* post-perovskite magnesium metagermanate, native germanium interstitial, growth conditions giving the lowest defect formation energy: r²SCAN with HSE06 band edges defect formation energy at the valence band maximum (q = +4) -5.26 eV, defect formation energy at the valence band maximum (q = +3) -2.51 eV, defect formation energy at the valence band maximum (q = +2) -0.40 eV
* Zn2AuGaTe4 (I-42m), 197Au Mössbauer spectrum: r²SCAN+rVV10 Mössbauer quadrupole splitting of gold 0.21 mm/s, electric field gradient V_zz at Au 1.95 ×10²¹ V/m², Au-site field-gradient asymmetry parameter 0.00
* Hf7TiO16 (P1), niobium substituting for hafnium, Wyck. 1a, frac. coords. 0.48 0.48 0.5, most defect-favoring growth limit: r²SCAN with HSE06 band edges (remark: further charges may be stable) defect formation energy at the valence band maximum (q = +1) -3.39 eV, defect formation energy at the valence band maximum (q = 0) 0.56 eV
* IrCuSn2 (P-3m1), 193Ir Mössbauer spectrum: DFT-r2SCAN Mössbauer quadrupole splitting of iridium -2.58 mm/s, electric field gradient V_zz at Ir -16.8 ×10²¹ V/m², Ir-site field-gradient asymmetry parameter 0.00
* Li7TaO6 (R3): DFT-r2SCAN rms atomic displacement of lithium per Cartesian direction at 298 K 0.106 Å, rms atomic displacement of tantalum per Cartesian direction at 298 K 0.060 Å, rms atomic displacement of oxygen per Cartesian direction at 298 K 0.079 Å
* CaIrO3 (calcium iridate) (R-3c), 193Ir Mössbauer spectrum: DFT-r2SCAN Mössbauer quadrupole splitting of iridium 1.32 mm/s, electric field gradient V_zz at Ir 8.58 ×10²¹ V/m², Ir-site field-gradient asymmetry parameter 0.00
* LaAuZn2Ga (Imm2): DFT-r2SCAN electric field gradient V_zz at Au 6.87 ×10²¹ V/m², Au-site field-gradient asymmetry parameter 0.15
* AgAu2Sn6 (C2/m), 197Au Mössbauer spectrum: DFT-r2SCAN Mössbauer quadrupole splitting of gold 0.21 mm/s, electric field gradient V_zz at Au 1.93 ×10²¹ V/m², Au-site field-gradient asymmetry parameter 0.43
* Ag2SeS3 (Cc): DFT-r2SCAN u_rms(Ag) along a at 298 K 0.187 Å, rms displacement u_rms of Ag along [010] at T = 298 K 0.194 Å, square root of the c-axis mean-square displacement (MSD) of Ag at 298 K 0.189 Å, u_rms(Se) along a at 298 K 0.130 Å, rms displacement u_rms of Se along [010] at T = 298 K 0.120 Å, square root of the c-axis mean-square displacement (MSD) of Se at 298 K 0.123 Å
* 4H-silicon carbide, complex formed by boron substituting for carbon and aluminum substituting for silicon: DFT-r2SCAN metastable transition level (+4/+3) above E_v -0.05 eV
* tetragonal zircon bismuth vanadate (I41/amd), oxygen-site vacancy: DD-RSH-CAM (remark: further charges may be stable) donor ionization energy (+1/0) 0.19 eV
* Zr10AuBi6 (P-31m): DFT-r2SCAN electric field gradient V_zz at Au 14.3 ×10²¹ V/m², Au-site field-gradient asymmetry parameter 0.00, absolute value of eQV_zz/h at the gold nucleus 189 MHz, frequency of the uppermost Au NQR line 94.3 MHz
* CoNiPt4 (P4/mmm): r²SCAN + spin-orbit coupling μ_orb of Co (spins ∥ c) 0.080 μ_B, μ_orb of Ni (spins ∥ c) 0.035 μ_B, m_orb(Co) for M ∥ [110] 0.043 μ_B, m_orb(Ni) for M ∥ [110] 0.010 μ_B
* BiSnSbO6 (P312), niobium substituting for tin: r²SCAN with HSE06 band edges (remark: further charges may be stable) classical barrier for nonradiative hole capture in charge state 0 0.99 eV
* CdZn4Se5 (R3m), p-type carriers: r²SCAN + spin-orbit coupling maximum S²σ/τ at 600 K 8.9 ×10¹⁰ W/(m K² s), maximum S²σ/τ at 900 K 20 ×10¹⁰ W/(m K² s)
* Mn2Co2Ni2InGa (P-4m2): r²SCAN + spin-orbit coupling magnetocrystalline anisotropy constant -0.011 MJ/m³, magnetocrystalline energy -0.0011 meV per magnetic atom
* BaLa3Ti4O12 (P1): r²SCAN+U m*_h (7° off [110]) 2.7 m_0, m*_h (5° off [1−10]) 3.2 m_0, hole effective mass at 5 degrees from the direction perpendicular to the ab plane 15 m_0
* ilmenite-type TiSnO3 (R-3), niobium substituting for titanium: r²SCAN+rVV10 with HSE06 band edges zero-phonon line for hole capture in charge state 0 1.20 eV, classical barrier for nonradiative hole capture in charge state 0 0.04 eV
* CePaN2Se (Cm): DFT-r2SCAN E_hull 0.0 meV per atom, cohesion energy 6.55 eV atom⁻¹, density ρ 7.84 g/cc, formation energy per atom including spin-orbit coupling -2.075 eV atom⁻¹
* Th2Hg (I4/mcm): DFT-r2SCAN lowest plasmon energy 5.79 eV
* Ti3Te4 (C2/m): DFT-r2SCAN electronic density of states at the Fermi level N(E_F) 0.63 per eV per atom
* Ca2IrGe2 (C2/m): DFT-r2SCAN electric field gradient V_zz at Ir -12.2 ×10²¹ V/m², Ir-site field-gradient asymmetry parameter 0.29, absolute value of eQV_zz/h at the iridium nucleus 242 MHz, frequency of the uppermost Ir NQR line 122 MHz
* SrIrSi3 (I4mm): DFT-r2SCAN absolute value of eQV_zz/h at the iridium nucleus 107 MHz, frequency of the uppermost Ir NQR line 53.4 MHz
* Cu2MoSe4 (P-42m), Sm on Cu's site: DFT-HSE06 (remark: further charges may be stable; 4f levels left out) donor level (+1/0) above E_v 1.11 eV, donor ionization energy (+1/0) 0.24 eV
* ZnMnF6 (P-31c): r²SCAN + spin-orbit coupling μ_orb of Mn (spins ∥ c) -0.017 μ_B, m_orb(Mn) for M ∥ [1 −1 0] -0.018 μ_B
* Pd5Ag5Au2 (C2/m), 197Au Mössbauer spectrum: DFT-r2SCAN Mössbauer quadrupole splitting of gold -0.49 mm/s, electric field gradient V_zz at Au -4.39 ×10²¹ V/m², Au-site field-gradient asymmetry parameter 0.54
* Bi2Ge3Te6 (R-3m), p-type carriers: HSE06 + spin-orbit coupling maximum S²σ/τ at room temperature 40 ×10¹⁰ W/(m K² s), maximum S²σ/τ at 600 K 67 ×10¹⁰ W/(m K² s), maximum S²σ/τ at 900 K 80 ×10¹⁰ W/(m K² s)
* BaIrO3 (barium iridate) (P63/mmc): DFT-r2SCAN electric field gradient V_zz at Ir 25.8 ×10²¹ V/m², Ir-site field-gradient asymmetry parameter 0.00
* Cu2Au3Zn3 (P-62m): DFT-r2SCAN absolute value of eQV_zz/h at the gold nucleus 247 MHz, frequency of the uppermost Au NQR line 130 MHz
* CoIr2Ge4 (C2/m): DFT-r2SCAN electric field gradient V_zz at Ir 18.1 ×10²¹ V/m², Ir-site field-gradient asymmetry parameter 0.32
* tin(100) on a lithium tantalate (11−20) substrate: r²SCAN+rVV10 with HSE06 band edges electron injection barrier 1.30 eV
* D023 hafnium trialuminide, n-type conduction: r²SCAN + spin-orbit coupling (remark: The undoped crystal's own electrons and holes change the coefficient by 10 μV/K or more up to 10²¹ per cm³ at 300 K, up to 10²¹ at 600 K and up to 10²¹ at 900 K, and the second set's often at heavier doping and lower temperature too. Those values, of which some even have their sign reversed, hang on the overlap, and on giving electrons and holes the same relaxation time) S at carrier concentration 1e+18 cm⁻³ and T = 900 K -3 μV K⁻¹, S at carrier concentration 1e+19 cm⁻³ and T = 900 K -3 μV K⁻¹, S at carrier concentration 1e+20 cm⁻³ and T = 900 K -3 μV K⁻¹, S at carrier concentration 1e+21 cm⁻³ and T = 900 K -3 μV K⁻¹